Calculated properties

Task: estimate the PBEsol on r²SCAN+rVV10 geometries result for a shorted capacitor of wurtzite Ga0.67Sc0.33N (0001) between Ta-ended TaC(111) electrodes (8 cation planes thick, ordered alloy with zigzag chains of the rarer cation, rock-salt TaC strained to fit the film, abrupt single-domain model) (remark: not checked against measurements; a band edge may be pinned at the Fermi level).
Answer: internal electric field along the film normal (positive along the polarization) -4.2 MV/cm